| compound | symmetry | theory | binding energy of a hydrogen-like donor [meV] | orbital radius of a hydrogen-like donor [Å] | static permittivity that screens a point charge |
|---|---|---|---|---|---|
| Ca1 Hf1 N2 | #166 | DFT (r2SCAN) | 1.7 | 70.3 | 57.9 |
| Cd3O2(SO4) | P-1 | DFT (r2SCAN) | 70.0 | 10.8 | 9.9 |
| Ag1 In5 Se8 | #111 | r2SCAN+rVV10 | 14.3 | 45.1 | 11.2 |
| chalcopyrite ZnGeP2 | I-42d | DFT (r2SCAN) | 37.9 | 15.4 | 12.2 |
| Ca3 Se4 Sn1 | #123 | r2SCAN+rVV10 | 0.6 | 153.6 | 80.3 |
| In1 Mg2 N4 P1 | #31 | DFT (r2SCAN) | 56.2 | 14.0 | 9.1 |
| ordered K1.5Na0.5Se | #11 | r2SCAN+rVV10 | 85.1 | 11.4 | 7.9 |
| Ge1 P4 Sn1 Zn2 | #82 | DFT (r2SCAN) | 22.6 | 25.2 | 12.6 |